| Formula | Space group | Case | Method | Remark | Ionization energy [eV] | expt. |
|---|---|---|---|---|---|---|
| WZ AlAs | - | (10-10) slab, 7.0-Å-thick slab | rSCAN | - | 5.7 | AlAs (F-43m): ionisation energy = 6 eV |
| YTaO4 | P21 | (100) slab, 5.1-Å-thick slab | DFT (PBEsol) | - | 6.8 | - |
| CrBr2 | C2/m | 2D sheet, 4-layer slab | hybrid DFT (HSE06) | not the ground state | 6.3 | - |
| MoSeTe | R3m | 2D sheet, thickness 1 layer | optB88-vdW | doubtful | 5.0 | - |